Computed values

HSE06 ΔSCF on r²SCAN+rVV10 geometries predicts that a C atom (bonded to 3 H and C; C-C 1.48 Å) of intact adsorbed acetone on clean α-Al2O3(0001) (coverage = 0.73/nm2) has a C 1s BE (vs. E_vac of the adsorbate-free surface, one-point calibration to experiment) of 290.98 eV.
transition-state theory on PBE0-D3(BJ) predicts that the gas-phase reaction TiI4 + HF → TiFI3 + HI (remark: not checked against measurements; the barrier from the reactants' complex may be much higher) has a log10 of the pseudo-first-order rate constant in s⁻¹ at 100 Pa of co-reactant and 200 °C of 0.1, a log10 of the pseudo-first-order rate constant in s⁻¹ at 100 Pa of co-reactant and 300 °C of 0.7 and a log10 of the pseudo-first-order rate constant in s⁻¹ at 100 Pa of co-reactant and 400 °C of 1.2.
transition-state theory on HSE06-D3(BJ)//r²SCAN+rVV10 predicts that (cyclopentadienyl)tris(dimethylamido)hafnium adsorbed on a full inhibitor layer of butylphosphonic acid (bound by BuPO3H2 + OH* → PC4H10O3* + H2O; 3.3 per nm²) on a-HfO2 with a surface OH coverage of 6.7 per nm² (at a gas pressure of 10 Pa, in a 1.19 nm² simulation cell) (remark: not checked against measurements; one patch of a glass that a learned potential made; with estimated vibrations) has a lg θ_eq for molecular adsorption at 250 °C, with no reactions considered of -7.5.
LAK on r²SCAN geometries predicts that an O atom (bonded to 3 In and 1 Zn; 3.48 Å from the defect) at interstitial H (charge +1; as a hydroxyl; nearest metals Zn at 2.5 Å, In at 2.7 Å, Ga at 2.8 Å, Ga at 3.0 Å and In at 3.1 Å) in amorphous In-Ga-Zn-O (In:Ga:Zn = 3:1:2) (remark: such values missed their lab check; a learned potential made the glass; the structure isn't a minimum in HSE06) has a ¹⁷O C_Q of 1.46 MHz.
ωB97X-D3(BJ) gives gaseous HfH2Cl2⁻ (doublet, anion of: dichlorodihydridohafnium) a r(Hf-H) (center to ligand) of 1.899 Å, a r(Hf-Cl) (center to ligand) of 2.429 Å, a Cl–Hf–Cl interatomic angle of 140 °, a chlorine–hafnium–hydrogen angle of 99 ° and a H–Hf–H interatomic angle of 126 °.
r²SCAN+rVV10 gives a Cl atom (bonded to Sn; one of 2 alike) of gaseous tin dichloride (SnCl2) (isolated molecule) an internuclear distance of the chlorine-tin bond of 2.37 Å.
r²SCAN+rVV10 on rescaled PBEsol geometries predicts that an atomic N adsorbate on the (100)-oriented surface of copper (No. 225) (surface: vicinal (9 -1 1) (no reconstruction), step-edge direction: [011], terrace width: 11.4 Å, coverage: 1 N per 7.6 Å of step) (remark: not checked against measurements) has a terrace-to-step segregation energy (lowest-energy site on each, positive for enrichment at steps) of -0.07 eV, a shift in step-edge energy per unit length for terrace-to-step transfer of nitrogen of 9 meV/Å, a log₁₀(θ_step/θ_terrace) for the most favorable step and terrace sites in the dilute Boltzmann limit at 25 °C of -1.2, a log₁₀(θ_step/θ_terrace) for the most favorable step and terrace sites in the dilute Boltzmann limit at 200 °C of -0.7 and a log₁₀(θ_step/θ_terrace) for the most favorable step and terrace sites in the dilute Boltzmann limit at 400 °C of -0.5.
DD-PBE0 on HSE06 geometries predicts that a defect pair of a H interstitial defect and a N atom occupying an O lattice site in hafnium orthosilicate (No. 141) (spin-1/2 center with charge -1 and roughly C1 symmetry) (remark: this charge is never the stable one) has a total spin-up minus spin-down population of the H atoms of 0.01 electrons, a total spin-up minus spin-down population of the Hf atoms of 0.69 electrons, a total spin-up minus spin-down population of the N atoms of 0.00 electrons, a total spin-up minus spin-down population of the O atoms of 0.26 electrons and a total spin-up minus spin-down population of the Si atoms of 0.04 electrons.